Computed values

| Formula | System | Method | Remark | Fermi-referenced Mo 3d5/2 XPS binding energy calibrated to a single measured peak [eV] | XPS chemical shift of Mo 3d5/2 from the substrate component [eV] | ΔBE_initial(Mo 3d5/2) vs. substrate peak [eV] | Mo 3d5/2 XPS shift due to final-state effects, measured from the substrate's own peak [eV] |
|---|---|---|---|---|---|---|---|
| pristine molybdenum (110) substrate | surface Mo atom (bonded to H and 10 Mo, and to C of the adsorbate; level with the adsorbate-free surface's top heavy atom; one of 2 alike) beside intact adsorbed Pt(MeCp)Me3, coverage 0.89 per nm² | r2SCAN ΔSCF on r2SCAN+rVV10 geometries | its lab check passed, but had no case like this; partly dissociated, with a bond stretched by over 18% | 227.60 | -0.29 | -0.23 | -0.06 |